crystal; space group; theory; calculated band gap [eV]; lab value
Ta3LaO9; Pnma, no. 62; HSE06; 4.3; Ta3LaO9 (perovskite): band gap = 3.87 eV
PaLi2GeSe4; P2/m, no. 10; r²SCAN; 0.0; -